Simulation summary

compound & symmetry & system & measured & functional & remark & result \\
\hline
hedenbergite (CaFeSi$_2$O$_6$) & - & - & shear modulus = 61 GPa (hedenbergite) & r2SCAN+U & - & shear modulus G 51 GPa; Young modulus 134 GPa \\
cubic perovskite KMgCl$_3$ & - & - & - & r2SCAN+rVV10 & - & bulk modulus 38 GPa \\
CaLa$_3$Pt$_2$ & Pmc2$_1$ & - & - & r2SCAN & - & shear modulus G 15 GPa; Young modulus 41 GPa \\
Zr$_2$CuGe$_4$(111) slab & Cmcm & - & - & r2SCAN & - & E$_{vac}$ − E$_F$ 4.2 eV \\
monoclinic LuP3O9 (lutetium metaphosphate) & Cc & - & - & r2SCAN+rVV10 & - & D$_{calc}$ 3.78 g/cm³; formation energy ΔE$_{cp}$ relative to the most competing phases 13 meV/atom; atomisation energy per atom 5.85 eV per atom \\
Li$_2$ZnGeO$_4$ & Pc & - & - & r2SCAN & - & net spin moment 0.0 μB per atom \\
double perovskite Ba$_2$YSbO$_6$ & - & - & - & G0W0 with the Bethe-Salpeter equation (from r2SCAN) & - & calculated optical band gap (G0W0-BSE) 5.83 eV; lowest G₀W₀-BSE excitation energy at Q = 0 5.83 eV; calculated binding energy of the exciton associated with the optical gap 0.51 eV \\
ZrV$_3$O$_9$ & C2 & - & - & r2SCAN+U & - & calculated energy gap 1.5 eV \\
NiP$_4$O$_{11}$ & P2$_1$/c & - & - & r2SCAN+U+rVV10 & - & bulk modulus 38 GPa \\
orthorhombic EuMnO$_3$ & - & - & - & r2SCAN & the magnetic order is undecided & net spin moment 0.6 μB per atom \\
Ti$_3$W$_2$MoB$_4$ & Amm2 & - & - & r2SCAN & - & D$_{calc}$ 9.56 g/cm³; formation energy ΔE$_{cp}$ relative to the most competing phases 41 meV/atom; atomisation energy per atom 6.72 eV per atom; DOS at the Fermi level 0.32 per eV per atom \\
Na3CrF6 & P21/c & (011) surface & - & r2SCAN+U & - & γ$_{surf}$ 0.6 J m-2 \\
ThCoGa$_4$ & Cmcm & - & - & r2SCAN & - & net spin moment 0.0 μB per atom \\
half-Heusler ZrRhSb & - & - & - & r2SCAN & - & shear modulus G 69 GPa; Young modulus 180 GPa \\
Hf$_2$Mn$_3$Ni & R-3m & - & - & r2SCAN & - & maximum local magnetic moment 3.13 μB; magnetization 0.97 T; absolute value of the spin polarization at E$_F$ 8 %; min(E$_{non}$-FM) − E$_{FM}$ 14 meV per magnetic atom \\
rutile TiO$_2$ & - & - & - & r2SCAN & - & net spin moment 0.0 μB per atom \\
SrCa$_2$O$_3$ & P-3m1 & - & - & diffusion Monte Carlo on cohesion (with LDA's fixed nodes) & - & atomisation energy per atom calculated with diffusion QMC 5.38 eV per atom \\
Sr$_2$Ca$_2$Sb$_2$O & I4/mmm & - & - & HSE06 & - & calculated energy gap 1.4 eV \\
FeSbTe & P21/c & - & - & PBEsol+DMFT at 600 K with a fixed double counting, paramagnetic & - & gap in the paramagnetic DMFT spectral function 0.0 eV; m*/m$_{band}$ (DMFT) 2.04; DMFT-calculated electronic heat capacity coefficient per f.u. 14.7 mJ/(mol K²); DMFT instantaneous local magnetic moment 1.765 μB; long-time local moment from DMFT 0.72 μB \\
Ba$_2$LuBiO$_6$(01-12) slab & R-3 & - & - & r2SCAN & - & γ$_{surf}$ 1.1 J m-2 \\
ordered Mg$_{0.5}$Cd$_{0.5}$Te & P-4m2 & - & - & r2SCAN+rVV10 & - & bulk modulus 40 GPa \\
Sc3Al5O12 & Ia-3d & - & - & evGW0 from r2SCAN & - & minimum vertical QP gap in eigenvalue-only self-consistent GW with fixed W (evGW0) 7.58 eV \\
BiAlS$_2$ & P2$_1$ & - & - & r2SCAN & - & net spin moment 0.0 μB per atom \\
SrGa2S4 & Cccm & - & - & r2SCAN & - & D$_{calc}$ 3.53 g/cm³; formation energy ΔE$_{cp}$ relative to the most competing phases 14 meV/atom; atomisation energy per atom 4.12 eV per atom \\